SOGGA11 predicts that Y2TaNbO8 (yttrium tantalum niobium oxide) (No. 3) (remark: doubtful: this method may have relaxed the cell to another structure than the given one) has a Γ-point frequency of the computational cell's topmost phonon branch of 788.1 cm^-1 and a mixing energy relative to YTaO4 and YNbO4 in the P2/c structure of 1.641 meV per atom. PBEsol predicts that ZnMoS4 (zinc molybdenum sulfide) (No. 13) (remark: without LO-TO splitting) has a maximum zone-center phonon frequency (no LO-TO splitting) of 438 cm^-1. PET-OMat-S (machine-learned potential) predicts that ScGa2AlN4 (scandium gallium aluminum nitride) (No. 111) (-0.8% isotropic strain within the (100) plane) has an E_strain of 0.981 meV per atom and a half-trace of the in-plane stress tensor (compression negative) of -1.673 GPa. PET-MAD-S 1.6 (machine-learned potential) predicts that TiRh3 intermetallic (No. 221) (+1.5% [111] uniaxial strain) (remark: without LO-TO splitting) has a maximum zone-center phonon frequency (no LO-TO splitting) of 226 cm^-1. LDA (VWN) predicts that Na3SeF (No. 221) has a calculated lowest direct bandgap of 2.065 eV. PBEsol gives SrPtAs2O8 (C2/m) a min. optical phonon freq. at Γ (imag. as negative) of 18.37 cm^-1, a mean clamped-ion dielectric constant of 4.168 and an orientationally averaged refractive index in the long-wavelength limit of 2.042. MACE-MPA-0 (machine-learned potential) predicts that Na2TlInBr4 (sodium thallium indium bromide) (No. 10) (-1.5% [100] uniaxial strain) (remark: without LO-TO splitting) has a maximum zone-center phonon frequency (no LO-TO splitting) of 143 cm^-1. SCAN+rVV10 predicts that VRu2Hg intermetallic (No. 225) (at 10 gigapascals) has a near-Fermi-level density of states (DOS, window half-width ≈ 0.2 eV) of 1.035 states/eV per atom and an average Fermi velocity of 2.695 10⁵ m/s.